First-principles data

With PET-OMAD-S (machine-learned potential), we obtain for intermetallic NbNi3 in #59 (-2% uniaxial strain along [010]) a minimum optical phonon frequency ω_min at the Γ point (imaginary modes negative) of 140.6 cm^-1.
With DFT (PBEsol), we obtain for intermetallic BaPdZn2 in #166 a minimum optical phonon frequency ω_min at the Γ point (imaginary modes negative) of 52.75 cm^-1.